DFT (r2SCAN) gives Ge2BiSb3Te8 (No. 6) a formation enthalpy of 0.03 eV per atom.